DFT results

Calculations on a (0001)-oriented trigonal LaYPd<sub>2</sub>As<sub>2</sub> surface in P-3m1, no. 164 (top layer a half layer of La, then As) with DFT (r2SCAN) yield a work function of 2.18 eV.

With r2SCAN+rVV10 with HSE06 band edges, we obtain for Pb substituting for Tl (Pb<sub>Tl</sub>) in rhombohedral TlDySe<sub>2</sub> in R-3m, no. 166 (remark: further charges may be stable) a zero phonon line (hole capture at charge 0) of 1.21 eV, a relaxation energy (hole capture at charge 0) of 0.61 eV, a mean phonon energy (hole capture at charge 0) of 10 meV, a lower bound on the Huang Rhys factor (hole capture at charge 0) of 59.3, a classical barrier to nonradiative capture (hole capture at charge 0) of 0.15 eV and an emission peak if radiative (hole capture at charge 0) of 0.60 eV.